DFT results

At the PBE0-D3(BJ)/SMD//B3LYP-D4 level, the cleavage of the Si–N bond of Si(NH₂)₂-NH in cyclic Si(NH₂)₂NH(SiH₂NH)₃, a cluster model for silicon nitride, by aqueous HF₂⁻ (3 further explicit waters, etchant at 1 mol/L, associative path) (remark: this method missed its lab check; the change with temperature is unreliable; probably overstates the barrier, as another protonated group would leave first; ωB97M-V's Si-N barriers are far below those from measured etch rates) shows a log10 of the reaction rate per bond in 1/s from the Eyring equation at 80 °C with 1 M etchant of 4.6.